DFT results

DFT (r2SCAN) predicts that hydrogen interstitial at the coincident-site interface joining NiAl(110) to the Si-terminated 3C-SiC(111) face (one solute atom per 1.16 nm², with SiC strained 1.4% and -0.6% to fit a 10:14 surface-cell match at 10.9° rotation) (remark: not checked against measurements; an idealized interface, with no sites tried inside the SiC; includes a transfer of charge that parted faces wouldn't have) has an E_seg,FS (interstitial site in bulk NiAl, solute on the SiC fracture surface, negative if favourable) of -2.29 eV.